Computed values

Q: What does RPBE on rescaled r2SCAN geometries give for a self-supporting film (orientation (100), thickness 3.07 nm) of CoSi in P2_13, cubic (56 atomic layers, both faces Co/Si-terminated and cut 1.32 Å above the next Co/Si layer, 300 K, current along the less conductive in-plane <100> axis) (remark: not checked against measurements; functionals differ widely on its moments; very sensitive to the Fermi level)?
A: The ballistic electrical conductance per unit transverse length is 4.97 G₀/nm, the ballistic conductance normalised to cross-sectional area is 0.123 ×10¹⁵ S/m², the area-normalized ballistic conductance relative to bulk is 1.64, the conductivity normalised by its bulk value at the same constant τ is 1.30 and the G↑/(G↑ + G↓) in the ballistic limit (↑ = majority spin) is 67 %.

Task: estimate the DFT (r2SCAN) result for a self-supporting film (orientation (110), thickness 0.64 nm) of Al2Au in Fm-3m, cubic (3 atomic layers, 300 K, current along [1-10]) (remark: not checked against measurements).
Answer: ballistic electrical conductance per unit transverse length 5.89 G₀/nm, ballistic conductance normalised to cross-sectional area 0.717 ×10¹⁵ S/m², area-normalized ballistic conductance relative to bulk 1.01 and conductivity normalised by its bulk value at the same constant τ 0.798

Task: estimate the RPBE on rescaled r2SCAN geometries result for a self-supporting film (orientation (11-20), thickness 0.21 nm) of Al3Ir in P6_3/mmc, hexagonal (1 atomic layer, 300 K, current along [1-100]) (remark: not checked against measurements; partly reconstructed from the ideal cut).
Answer: width-normalized ballistic conductance at ΔE_F = -0.2 eV 1.89 G₀/nm, width-normalized ballistic conductance at ΔE_F = -0.1 eV 2.79 G₀/nm, width-normalized ballistic conductance at ΔE_F = +0.1 eV 2.00 G₀/nm and width-normalized ballistic conductance at ΔE_F = +0.2 eV 1.90 G₀/nm

Task: estimate the RPBE on rescaled r2SCAN geometries result for a self-supporting film (orientation (0001), thickness 0.98 nm) of NTa2 in P-3m1, trigonal (6 atomic layers, both faces Ta-terminated and cut 1.26 Å above the next N layer, 300 K, current along [1-100]) (remark: not checked against measurements).
Answer: ballistic electrical conductance per unit transverse length 7.39 G₀/nm, ballistic conductance normalised to cross-sectional area 0.580 ×10¹⁵ S/m², area-normalized ballistic conductance relative to bulk 0.850 and conductivity normalised by its bulk value at the same constant τ 0.707

Q: What does PBEsol on rescaled r2SCAN geometries give for a self-supporting film (orientation (001), thickness 1.17 nm) of AsTa in I4_1md, tetragonal (8 atomic layers, unlike faces with the top one Ta-terminated, with 8.4 F atoms/nm² adsorbed in an ordered layer on the top face, 300 K, current along the more conductive in-plane <100> axis) (remark: not checked against measurements)?
A: The width-normalized ballistic conductance at ΔE_F = -0.2 eV is 6.66 G₀/nm, the width-normalized ballistic conductance at ΔE_F = -0.1 eV is 6.94 G₀/nm, the width-normalized ballistic conductance at ΔE_F = +0.1 eV is 5.06 G₀/nm and the width-normalized ballistic conductance at ΔE_F = +0.2 eV is 4.29 G₀/nm.

Q: What does DFT (r2SCAN) give for a free-standing 0.44 nm thick (100) film of OsSi in Pm-3m (3 atomic layers, both faces Si-terminated, 300 K, current along [010]) (remark: not checked against measurements)?
A: The ballistic electrical conductance per unit transverse length is 4.56 G₀/nm, the ballistic conductance normalised to cross-sectional area is 0.801 ×10¹⁵ S/m², the area-normalized ballistic conductance relative to bulk is 1.85 and the conductivity normalised by its bulk value at the same constant τ is 0.994.

Task: estimate the PBEsol on rescaled r2SCAN geometries result for a self-supporting film (orientation (100), thickness 0.8 nm) of Al2Cu in I4/mcm, tetragonal (8 atomic layers, both faces Al-terminated and cut 1.09 Å above the next Al layer, with 3.5 N atoms/nm² adsorbed in an ordered layer on the top face, 300 K, current along [001]) (remark: not checked against measurements; partly reconstructed from the ideal cut).
Answer: width-normalized ballistic conductance at ΔE_F = -0.2 eV 4.88 G₀/nm, width-normalized ballistic conductance at ΔE_F = -0.1 eV 5.67 G₀/nm, width-normalized ballistic conductance at ΔE_F = +0.1 eV 4.85 G₀/nm and width-normalized ballistic conductance at ΔE_F = +0.2 eV 4.59 G₀/nm

Q: What does RPBE on rescaled r2SCAN geometries give for a self-supporting film (orientation (0001), thickness 1.75 nm) of Si2Ta in P6_222, hexagonal (8 atomic layers, 300 K, current along [10-10]) (remark: not checked against measurements)?
A: The width-normalized ballistic conductance at ΔE_F = -0.2 eV is 8.56 G₀/nm, the width-normalized ballistic conductance at ΔE_F = -0.1 eV is 9.99 G₀/nm, the width-normalized ballistic conductance at ΔE_F = +0.1 eV is 10.4 G₀/nm and the width-normalized ballistic conductance at ΔE_F = +0.2 eV is 10.2 G₀/nm.

Q: What does RPBE on rescaled r2SCAN geometries give for a self-supporting film (orientation (11-20), thickness 0.42 nm) of Al3Pd2 in P-3m1, trigonal (2 atomic layers, 300 K, current along [1-100]) (remark: not checked against measurements)?
A: The width-normalized ballistic conductance at ΔE_F = -0.2 eV is 5.21 G₀/nm, the width-normalized ballistic conductance at ΔE_F = -0.1 eV is 5.58 G₀/nm, the width-normalized ballistic conductance at ΔE_F = +0.1 eV is 4.68 G₀/nm and the width-normalized ballistic conductance at ΔE_F = +0.2 eV is 3.94 G₀/nm.

Task: estimate the RPBE on rescaled r2SCAN geometries result for a self-supporting film (orientation (100), thickness 1.5 nm) of AlNb3 in Pm-3n, cubic (11 atomic layers, both faces Al/Nb-terminated, 300 K, current along the less conductive in-plane <100> axis) (remark: not checked against measurements; functionals differ widely on its moments).
Answer: width-normalized ballistic conductance at ΔE_F = -0.2 eV 7.99 G₀/nm, width-normalized ballistic conductance at ΔE_F = -0.1 eV 7.49 G₀/nm, width-normalized ballistic conductance at ΔE_F = +0.1 eV 6.44 G₀/nm and width-normalized ballistic conductance at ΔE_F = +0.2 eV 6.38 G₀/nm

Q: What does DFT (r2SCAN) give for a self-supporting film (orientation (10-10), thickness 1.14 nm) of Al3Cu2 in P-3m1, trigonal (10 atomic layers, both faces Al-terminated, 300 K, current along [0001]) (remark: not checked against measurements)?
A: The width-normalized ballistic conductance at ΔE_F = -0.2 eV is 6.78 G₀/nm, the width-normalized ballistic conductance at ΔE_F = -0.1 eV is 5.74 G₀/nm, the width-normalized ballistic conductance at ΔE_F = +0.1 eV is 4.27 G₀/nm and the width-normalized ballistic conductance at ΔE_F = +0.2 eV is 5.17 G₀/nm.

Q: What does RPBE on rescaled r2SCAN geometries give for a self-supporting film (orientation (100), thickness 0.73 nm) of AlPt in P2_13, cubic (6 atomic layers, both faces Al/Pt-terminated and cut 0.92 Å above the next Al/Pt layer, with 4.2 F atoms/nm² adsorbed in an ordered layer on the top face, 300 K, current along the more conductive in-plane <100> axis) (remark: not checked against measurements)?
A: The ballistic electrical conductance per unit transverse length is 3.69 G₀/nm, the ballistic conductance normalised to cross-sectional area is 0.386 ×10¹⁵ S/m², the area-normalized ballistic conductance relative to bulk is 1.66, the conductivity normalised by its bulk value at the same constant τ is 1.68 and the ballistic conductance relative to the clean film along the same crystal direction is 0.805.

Q: What does PBEsol on rescaled r2SCAN geometries give for a self-supporting film (orientation (101), thickness 0.83 nm) of IrSi in Pnma, orthorhombic (12 atomic layers, both faces Ir-terminated and cut 0.21 Å above the next Si layer, 300 K, current along [010]) (remark: not checked against measurements; functionals differ widely on its moments)?
A: The ballistic electrical conductance per unit transverse length is 7.73 G₀/nm, the ballistic conductance normalised to cross-sectional area is 0.723 ×10¹⁵ S/m², the area-normalized ballistic conductance relative to bulk is 1.04 and the conductivity normalised by its bulk value at the same constant τ is 0.750.

Task: estimate the PBEsol + non-self-consistent spin-orbit coupling on rescaled r2SCAN geometries result for a free-standing 2.88 nm thick (001) film of Al3Hf in I4/mmm (D022 structure, 13 atomic layers, both faces Al-terminated, 300 K, current along [110]) (remark: not checked against measurements).
Answer: width-normalized ballistic conductance at ΔE_F = -0.2 eV 14.2 G₀/nm, width-normalized ballistic conductance at ΔE_F = -0.1 eV 14.1 G₀/nm, width-normalized ballistic conductance at ΔE_F = +0.1 eV 13.8 G₀/nm and width-normalized ballistic conductance at ΔE_F = +0.2 eV 13.3 G₀/nm

Task: estimate the PBEsol + non-self-consistent spin-orbit coupling on rescaled r2SCAN geometries result for a free-standing 0.66 nm thick (112) film of NbP in I41md (6 atomic layers, unlike faces with the top one Nb-terminated, with 3.4 N atoms/nm² adsorbed in an ordered layer on the top face, 300 K, current along [1-10]) (remark: not checked against measurements; functionals differ widely on its moments; very sensitive to the Fermi level).
Answer: width-normalized ballistic conductance at ΔE_F = -0.2 eV 2.24 G₀/nm, width-normalized ballistic conductance at ΔE_F = -0.1 eV 2.00 G₀/nm, width-normalized ballistic conductance at ΔE_F = +0.1 eV 3.18 G₀/nm and width-normalized ballistic conductance at ΔE_F = +0.2 eV 3.40 G₀/nm

Q: What does RPBE on rescaled r2SCAN geometries give for a self-supporting film (orientation (0001), thickness 0.67 nm) of Re in P6_3/mmc, hexagonal (3 atomic layers, 300 K, current along [11-20]) (remark: not checked against measurements)?
A: The width-normalized ballistic conductance at ΔE_F = -0.2 eV is 13.7 G₀/nm, the width-normalized ballistic conductance at ΔE_F = -0.1 eV is 14.8 G₀/nm, the width-normalized ballistic conductance at ΔE_F = +0.1 eV is 14.1 G₀/nm and the width-normalized ballistic conductance at ΔE_F = +0.2 eV is 12.7 G₀/nm.